Pb2CdSnSe4 (R3m) was studied in SCAN, where its hole effective mass (harmonic mean over directions) equals 0.238 mₑ.
Within r²SCAN, the magnesium cadmium zinc sulfide Mg2CdZnS4 (#8) is found to have a hole effective mass (harmonic mean over directions) of 0.619 mₑ.
Within r²SCAN, Ca6SiGeO2 (Imm2) is found to have a hole effective mass (harmonic mean over directions) of 0.097 mₑ, a highest phonon frequency at q = 0 for the cell used in the calculation of 391.3 cm⁻¹ and an alloy formation enthalpy from the Imma parent compounds Ca3SiO and Ca3GeO of 0.018 meV per atom.
Within r2SCAN+rVV10, TiMnIrSn (F-43m) is found to have a hole effective mass (harmonic mean over directions) of 0.357 mₑ.
Ga4InBP6 (#156) was studied in TASK, where its hole effective mass (harmonic mean over directions) equals 0.318 mₑ.
Within PBEsol, the francium potassium fluoride FrKF2 (#166) (remark: doubtful) is found to have a hole effective mass (harmonic mean over directions) of 3.228 mₑ.
Within LDA, CsClF2 (#166) (remark: doubtful) is found to have a hole effective mass (harmonic mean over directions) of 4.102 mₑ.
Within PBEsol, MgCd5S4Te2 (#25) is found to have a hole effective mass (harmonic mean over directions) of 0.264 mₑ, a polycrystalline shear modulus in the Voigt-Reuss-Hill approximation of 15.71 GPa, a Hill-averaged Young's modulus of 42.81 GPa, a highest phonon frequency at q = 0 for the cell used in the calculation of 337.5 cm⁻¹, a Poisson's ratio (Voigt–Reuss–Hill average) of 0.363 and a longitudinal acoustic velocity (polycrystalline average) of 3.849 km s⁻¹.